Relaxed structures from a DFT study of Si on Al's site at the As core of the 90° Shockley partial in AlAs (F-43m)

They can include metastable forms and reference structures, such as a clean host or a free molecule. Learned potentials proposed many of the starting structures, and made any amorphous part.

The defect in the dipole's cell (Al287As288Si, charge +1), relaxed in r2SCAN:
576
Lattice="19.6482 -19.728 0.0167 22.0094 19.728 -0.0284 0 0 16.0645" pbc="T T T"
Al 22.742 -16.019 0.011
As 15.674 -13.571 0.01
Al 18.01 -12.736 0.01
As 10.993 -10.272 0.023
As 17.976 -10.274 0.007
Al 20.303 -9.451 0.005
As 20.341 -6.989 0.005
As 27.23 -7.003 0.002
Al 22.661 -6.162 0.002
Al 29.538 -6.223 0.022
Al 8.612 -6.124 0.018
As 29.603 -3.751 0.017
As 36.273 -3.817 -0.006
As 8.518 -3.669 0.018
As 22.795 -3.697 -0.001
Al 3.816 -2.861 0.009
Al 18.214 -2.869 0
Al 1.101 0.427 0.013
Al 7.929 0.402 0.038
As 35.512 2.767 0.009
As 21.199 2.877 -0.005
Al 23.525 3.717 -0.007
Al 16.689 3.754 -0.001
As 30.651 6.122 0.04
As 16.755 6.198 0.007
As 23.636 6.175 -0.001
Al 19.05 7 0.001
Al 25.963 6.993 0.005
Al 32.989 6.969 0.005
As 12.153 9.419 -0.011
As 19.067 9.454 0.007
As 26 9.456 0.001
Al 14.454 10.21 0.028
Al 21.366 10.282 -0.003
Al 28.326 10.284 0.013
As 21.323 12.745 -0.007
As 28.299 12.748 -0.005
Al 16.719 13.453 -0.001
Al 23.632 13.568 -0.011
As 23.51 16.029 -0.024
Al 18.864 16.814 -0.021
As 3.43 -0.415 0.071
Al 30.626 3.645 0.105
As 14.424 12.663 0.074
Al 31.915 -3.025 0.223
Al 13.979 0.612 0.25
As 32.462 -0.606 0.733
Al 11.653 0.603 1.36
As 34.78 -0.592 1.714
As 12.261 -3.577 1.858
As 28.857 -0.478 1.941
Al 24.376 0.43 1.934
As 10.97 2.93 1.92
As 16.988 -16.828 2.025
Al 19.311 -16.004 2.021
As 19.177 -13.552 2.016
As 26.067 -13.525 1.99
Al 14.483 -12.762 2.022
Al 21.493 -12.733 2.013
As 14.476 -10.283 2.013
As 21.453 -10.275 2.011
As 28.34 -10.277 1.997
Al 30.654 -9.526 2.01
Al 9.83 -9.399 2.034
Al 16.815 -9.447 2.017
Al 23.761 -9.449 2.01
As 30.646 -7.086 2.016
As 16.857 -6.979 2.02
As 23.79 -6.991 2.008
As 9.844 -6.908 2.023
Al 19.196 -6.16 2.014
Al 26.098 -6.188 2.006
Al 12.194 -6.059 1.953
As 5.029 -3.668 2.026
As 19.334 -3.697 2.018
As 26.197 -3.723 2
Al 35.158 -3.062 2.009
Al 21.672 -2.86 2.003
Al 28.501 -2.938 2.018
Al 14.705 -2.817 1.986
As 22.028 -0.409 1.985
Al 17.549 0.408 2.032
Al 39.308 0.458 1.993
As 4.229 2.871 1.999
As 17.771 2.869 2.007
As 24.697 2.88 1.992
Al 34.184 3.557 2.044
Al 20.071 3.705 2.008
Al 27.058 3.687 2.004
Al 6.494 3.755 1.962
Al 13.236 3.791 1.97
As 34.159 6.057 1.992
As 13.296 6.228 2.005
As 20.18 6.165 2.009
As 27.142 6.154 2.009
Al 8.717 7.008 1.957
Al 15.604 6.983 2.014
Al 22.486 7.001 2.009
As 15.611 9.43 2.032
As 22.522 9.464 2.007
As 29.516 9.452 2.022
Al 17.907 10.245 2.017
Al 24.838 10.292 2.008
As 17.868 12.703 2.02
As 24.809 12.757 2.001
Al 20.155 13.546 1.999
Al 27.132 13.596 2.005
As 20.032 16.015 1.985
Al 22.325 16.85 1.98
As 21.965 19.306 1.969
Al 32.935 -6.303 2.125
Al 7.358 -2.791 2.059
As 15.274 -0.422 2.063
Al 4.642 0.425 2.054
Al 29.483 6.97 2.052
As 7.02 -0.343 2.178
As 31.76 2.78 2.157
As 32.892 -3.852 2.266
Al 31.075 0.415 2.494
As 11.796 -0.389 3.676
Al 11.205 -2.76 3.928
As 38.125 -0.427 3.931
Al 27.704 0.417 3.898
Al 35.782 0.442 3.915
Al 9.868 3.78 3.949
As 20.445 -16.85 4.026
Al 22.751 -16.023 4.027
As 15.682 -13.555 4.026
As 22.631 -13.567 4.021
Al 18.014 -12.731 4.024
Al 24.932 -12.744 4.014
As 10.996 -10.284 4.031
As 17.983 -10.273 4.02
As 24.886 -10.292 4.015
Al 20.307 -9.452 4.019
Al 27.189 -9.499 4.008
Al 13.318 -9.4 4.013
As 27.185 -7.057 4.015
As 20.346 -6.993 4.017
As 13.339 -6.912 3.993
Al 29.499 -6.346 4.025
Al 22.661 -6.162 4.014
Al 15.7 -6.122 4.026
Al 8.686 -6.006 4.034
As 29.491 -3.923 4.009
As 36.282 -3.767 4.046
As 15.805 -3.656 4.035
As 22.789 -3.702 4.01
As 8.715 -3.49 4.038
Al 3.792 -2.871 4.023
Al 18.188 -2.852 4.022
Al 25.105 -2.879 4.005
As 3.431 -0.42 4.011
As 25.406 -0.422 3.975
Al 1.111 0.424 3.992
Al 14.094 0.389 4.038
Al 20.923 0.422 4.026
As 28.215 2.841 4.032
As 14.326 2.862 3.964
As 21.213 2.876 4.012
As 35.462 2.869 4.021
As 7.565 3.012 3.996
Al 16.623 3.684 4.006
Al 23.538 3.713 4.004
Al 37.805 3.721 3.997
As 16.723 6.145 4.02
As 9.859 6.227 3.959
As 23.65 6.178 4.011
Al 12.156 7.01 4.008
Al 19.024 6.969 4.016
Al 25.977 7.006 4.014
Al 32.994 6.953 4.015
As 19.054 9.428 4.02
As 12.149 9.45 4.017
As 26.023 9.478 4.012
Al 14.462 10.203 4.046
Al 21.354 10.269 4.014
Al 28.353 10.326 4.021
As 21.313 12.733 4.008
As 28.361 12.811 4.008
Al 16.718 13.494 4.033
Al 23.62 13.56 4.005
As 23.492 16.02 3.991
Al 18.884 16.843 3.993
As 18.584 -0.41 4.079
As 30.649 6.112 4.081
As 14.446 12.644 4.09
Al 30.617 3.635 4.156
Al 31.696 -3.044 4.277
Al 8.045 0.612 4.271
As 31.185 -0.626 4.812
Al 10.367 0.599 5.383
As 28.872 -0.62 5.782
As 34.8 -0.483 5.919
As 10.98 2.933 5.936
As 16.96 -16.847 6.029
Al 19.286 -16.019 6.032
As 19.169 -13.562 6.033
As 26.063 -13.527 6.037
Al 14.516 -12.712 6.034
Al 21.485 -12.743 6.031
As 21.445 -10.284 6.029
As 28.338 -10.28 6.018
As 14.494 -10.247 6.019
Al 23.753 -9.46 6.021
Al 30.647 -9.511 6.044
Al 9.832 -9.403 6.04
Al 16.83 -9.435 6.027
As 16.871 -6.975 6.021
As 23.774 -7.005 6.024
As 9.843 -6.912 6.037
Al 19.206 -6.158 6.024
Al 26.083 -6.218 6.024
Al 12.191 -6.059 6.021
As 26.157 -3.764 6.021
As 5.005 -3.699 6.023
As 19.343 -3.701 6.02
As 12.251 -3.573 6.023
Al 28.462 -3.042 6.005
Al 21.679 -2.864 6.02
Al 35.12 -2.95 6.038
Al 7.322 -2.808 6.029
As 22.044 -0.417 6.026
Al 24.358 0.442 6.003
Al 39.309 0.429 5.952
As 4.218 2.874 6.025
As 17.747 2.865 6.019
As 24.682 2.89 6.019
Al 13.268 3.721 5.981
Al 20.061 3.693 6.016
Al 27.031 3.71 6.019
Al 6.493 3.752 6.03
As 13.291 6.176 6.001
As 20.173 6.157 6.023
As 27.134 6.172 6.028
As 34.2 6.165 6.027
Al 8.718 7.001 5.979
Al 15.593 6.966 6.029
Al 22.483 6.991 6.018
As 22.518 9.454 6.02
As 29.511 9.468 6.035
Al 17.906 10.234 6.027
Al 24.835 10.28 6.019
As 17.874 12.689 6.028
As 24.799 12.742 6.012
Al 20.158 13.549 6.016
Al 27.12 13.574 6.01
As 20.038 16.015 6.001
Al 22.328 16.857 6
As 22.003 19.317 5.975
As 30.639 -7.069 6.053
Al 32.939 -6.308 6.111
Al 14.666 -2.794 6.062
As 6.743 -0.411 6.1
Al 4.47 0.413 6.06
Al 17.381 0.417 6.072
Al 34.27 3.706 6.064
Al 29.474 6.992 6.065
As 15.608 9.416 6.051
As 32.907 -3.864 6.197
As 14.996 -0.349 6.185
As 31.943 2.839 6.176
Al 32.59 0.462 6.491
As 10.217 -0.407 7.683
Al 10.838 -2.786 7.937
Al 27.938 0.425 7.917
Al 35.955 0.4 7.894
As 20.434 -16.853 8.041
Al 22.737 -16.022 8.044
As 15.682 -13.553 8.043
As 22.634 -13.561 8.039
Al 18.012 -12.728 8.042
Al 24.926 -12.702 8.031
As 17.98 -10.267 8.04
As 24.898 -10.252 8.032
Al 27.209 -9.461 8.025
Al 13.327 -9.421 8.032
Al 20.305 -9.448 8.037
As 13.369 -6.951 8.009
As 20.342 -6.986 8.038
As 27.228 -7.004 8.034
Al 22.661 -6.16 8.034
Al 8.612 -6.125 8.05
Al 15.72 -6.145 8.032
As 29.602 -3.751 8.049
As 36.276 -3.798 8.023
As 8.517 -3.669 8.05
As 15.854 -3.69 8.027
As 22.795 -3.696 8.032
Al 3.815 -2.862 8.042
Al 18.214 -2.868 8.033
Al 25.115 -2.865 8.023
As 18.588 -0.426 8.026
As 25.562 -0.417 7.953
As 38.255 -0.435 7.977
Al 1.103 0.42 8.048
Al 20.905 0.424 8.014
As 35.474 2.832 8.045
As 7.628 2.876 8.011
As 21.2 2.877 8.027
As 28.244 2.864 8.005
As 14.405 3.012 8.015
Al 23.526 3.717 8.025
Al 37.8 3.717 8.019
Al 9.885 3.762 7.951
Al 16.689 3.754 8.031
As 9.854 6.206 7.982
As 16.755 6.198 8.039
As 23.637 6.176 8.031
Al 12.161 6.975 8.011
Al 19.049 7.001 8.033
Al 25.965 6.993 8.037
Al 32.988 6.98 8.037
As 12.154 9.417 8.021
As 19.066 9.455 8.038
As 26 9.456 8.033
Al 21.366 10.282 8.029
Al 28.327 10.284 8.045
As 21.323 12.743 8.025
As 28.298 12.748 8.027
Al 16.716 13.477 8.03
Al 23.631 13.568 8.021
As 23.51 16.028 8.009
Al 18.882 16.828 8.011
As 10.992 -10.263 8.055
Al 29.535 -6.223 8.054
As 3.434 -0.416 8.104
Al 7.925 0.401 8.07
Al 30.629 3.644 8.132
As 30.652 6.123 8.071
Al 14.455 10.208 8.06
As 14.429 12.657 8.105
Al 31.916 -3.024 8.26
Al 13.978 0.612 8.282
As 32.475 -0.613 8.776
Al 11.652 0.602 9.391
As 34.773 -0.62 9.804
As 12.26 -3.576 9.891
As 16.979 -16.839 10.044
Al 19.297 -16.009 10.049
As 19.177 -13.555 10.047
As 26.066 -13.527 10.022
Al 14.481 -12.751 10.049
Al 21.491 -12.734 10.045
As 14.478 -10.274 10.046
As 21.453 -10.276 10.043
As 28.336 -10.281 10.029
Al 30.651 -9.533 10.041
Al 16.817 -9.443 10.048
Al 23.761 -9.449 10.043
As 30.64 -7.095 10.047
As 23.79 -6.991 10.041
Al 19.197 -6.158 10.047
Al 26.098 -6.188 10.038
Al 12.194 -6.058 9.986
As 26.196 -3.723 10.032
Al 35.144 -3.055 10.047
Al 21.673 -2.859 10.036
Al 28.5 -2.935 10.047
Al 14.705 -2.816 10.018
As 28.852 -0.474 9.974
As 22.029 -0.409 10.02
Al 24.377 0.43 9.968
Al 39.321 0.44 9.994
As 4.227 2.869 10.031
As 10.97 2.929 9.952
As 17.771 2.869 10.039
As 24.697 2.88 10.024
Al 34.191 3.594 10.047
Al 20.071 3.705 10.04
Al 27.058 3.688 10.034
Al 6.493 3.753 9.994
Al 13.236 3.79 10.003
As 34.152 6.086 10.036
As 13.296 6.228 10.037
As 20.18 6.165 10.041
As 27.143 6.155 10.042
Al 8.715 7.005 9.989
Al 15.604 6.982 10.047
Al 22.486 7.002 10.041
As 22.521 9.465 10.041
Al 17.906 10.249 10.048
Al 24.838 10.293 10.04
As 17.865 12.707 10.049
As 24.809 12.758 10.034
Al 20.156 13.544 10.034
Al 27.131 13.596 10.038
As 20.037 16.005 10.018
Al 22.325 16.85 10.015
As 21.982 19.305 10.018
Al 9.831 -9.399 10.07
As 16.859 -6.976 10.053
As 9.844 -6.907 10.057
As 5.027 -3.668 10.06
As 19.334 -3.696 10.051
Al 7.357 -2.792 10.093
As 15.274 -0.422 10.096
Al 4.638 0.423 10.09
Al 17.549 0.408 10.065
Al 29.485 6.971 10.082
As 15.612 9.428 10.064
As 29.516 9.453 10.054
Al 32.93 -6.321 10.152
As 7.017 -0.344 10.213
As 31.764 2.788 10.185
As 32.89 -3.881 10.292
Al 31.076 0.421 10.498
As 11.796 -0.389 11.708
As 38.113 -0.428 11.946
Al 27.708 0.419 11.931
Al 35.761 0.432 11.928
Al 24.932 -12.744 12.046
As 24.885 -10.292 12.048
Al 27.189 -9.499 12.04
Al 13.319 -9.399 12.048
As 27.185 -7.057 12.047
As 20.346 -6.993 12.049
As 13.339 -6.911 12.027
Al 22.661 -6.162 12.047
As 29.49 -3.923 12.038
As 22.79 -3.702 12.043
Al 25.105 -2.878 12.037
Al 11.205 -2.76 11.961
As 25.41 -0.421 12.01
Al 1.11 0.424 12.036
As 14.326 2.862 11.996
As 21.213 2.876 12.044
As 35.459 2.862 12.033
As 7.565 3.012 12.029
Al 16.624 3.684 12.039
Al 23.538 3.713 12.036
Al 37.802 3.718 12.01
Al 9.868 3.78 11.981
As 9.858 6.227 11.991
As 23.65 6.178 12.043
Al 12.156 7.009 12.04
Al 19.024 6.969 12.047
Al 25.977 7.006 12.046
As 12.149 9.449 12.049
As 19.054 9.428 12.05
As 26.023 9.478 12.045
Al 21.353 10.269 12.049
As 21.312 12.733 12.044
As 28.361 12.811 12.04
Al 23.62 13.56 12.039
As 23.492 16.019 12.028
Al 18.882 16.844 12.014
As 20.446 -16.851 12.053
Al 22.752 -16.022 12.058
As 15.681 -13.557 12.051
As 22.631 -13.567 12.053
Al 18.013 -12.733 12.051
As 10.996 -10.282 12.072
As 17.983 -10.274 12.052
Al 20.307 -9.453 12.05
Al 29.498 -6.346 12.054
Al 15.7 -6.121 12.059
Al 8.686 -6.006 12.068
As 36.282 -3.77 12.078
As 15.805 -3.656 12.068
As 8.715 -3.49 12.071
Al 3.791 -2.871 12.059
Al 18.188 -2.852 12.055
As 3.429 -0.42 12.055
As 18.584 -0.41 12.112
Al 14.094 0.39 12.07
Al 20.923 0.422 12.059
As 28.213 2.843 12.065
As 16.723 6.145 12.053
As 30.649 6.115 12.116
Al 32.994 6.955 12.055
Al 14.463 10.199 12.079
Al 28.354 10.325 12.054
As 14.446 12.639 12.121
Al 16.717 13.491 12.064
Al 30.611 3.639 12.173
Al 31.699 -3.054 12.287
Al 8.045 0.612 12.303
As 31.203 -0.63 12.816
Al 10.368 0.6 13.415
As 28.893 -0.616 13.812
Al 39.285 0.445 13.945
As 16.97 -16.839 14.044
As 28.34 -10.278 14.05
Al 28.468 -3.039 14.035
As 34.829 -0.462 14.03
Al 24.359 0.442 14.036
As 10.98 2.934 13.968
Al 13.268 3.722 14.013
Al 20.061 3.693 14.048
As 13.291 6.176 14.034
Al 8.719 7.003 14.011
As 24.8 12.741 14.044
Al 27.121 13.574 14.043
As 20.031 16.026 14.034
Al 22.326 16.858 14.035
As 21.977 19.317 14.021
Al 19.299 -16.014 14.059
As 19.168 -13.56 14.063
As 26.065 -13.525 14.069
Al 14.517 -12.722 14.061
Al 21.486 -12.741 14.063
As 14.493 -10.255 14.052
As 21.445 -10.283 14.061
Al 23.753 -9.459 14.054
Al 30.649 -9.508 14.075
Al 9.831 -9.403 14.076
Al 16.829 -9.439 14.059
As 30.642 -7.064 14.084
As 16.87 -6.979 14.054
As 23.776 -7.004 14.057
As 9.843 -6.912 14.072
Al 32.943 -6.304 14.138
Al 19.205 -6.16 14.057
Al 26.085 -6.216 14.056
Al 12.191 -6.06 14.055
As 26.161 -3.761 14.054
As 5.006 -3.699 14.057
As 19.343 -3.703 14.052
As 12.251 -3.573 14.055
Al 35.135 -2.972 14.078
Al 21.679 -2.865 14.053
Al 7.323 -2.808 14.062
Al 14.666 -2.794 14.095
As 6.746 -0.41 14.136
As 22.044 -0.417 14.059
Al 4.475 0.415 14.095
Al 17.381 0.417 14.105
As 4.219 2.876 14.056
As 17.747 2.865 14.052
As 24.682 2.89 14.052
Al 27.03 3.711 14.051
Al 34.269 3.673 14.064
Al 6.494 3.754 14.062
As 34.207 6.139 14.068
As 20.173 6.157 14.054
As 27.133 6.172 14.061
Al 15.593 6.966 14.063
Al 22.483 6.99 14.05
Al 29.472 6.992 14.098
As 15.608 9.417 14.085
As 22.518 9.453 14.053
As 29.511 9.467 14.069
Al 17.907 10.229 14.059
Al 24.835 10.279 14.052
As 17.876 12.685 14.058
Al 20.156 13.551 14.051
As 32.908 -3.852 14.221
As 14.996 -0.349 14.218
As 31.936 2.842 14.207
Al 32.561 0.472 14.525
As 10.22 -0.407 15.714
Al 27.945 0.424 15.949
Si 35.94 0.383 15.936
As 13.369 -6.955 16.041
Al 10.839 -2.785 15.969
As 25.567 -0.417 15.984
As 38.199 -0.397 16.007
Al 20.903 0.424 16.046
As 7.629 2.877 16.043
As 28.244 2.863 16.038
As 14.405 3.012 16.048
Al 37.846 3.703 16.048
Al 9.886 3.763 15.983
As 9.855 6.208 16.014
Al 12.161 6.976 16.043
As 20.437 -16.847 16.073
As 22.635 -13.559 16.071
Al 24.927 -12.7 16.063
As 24.899 -10.251 16.064
Al 27.211 -9.46 16.057
Al 13.327 -9.426 16.065
Al 15.72 -6.147 16.064
As 15.854 -3.692 16.06
Al 25.117 -2.865 16.055
As 18.587 -0.427 16.058
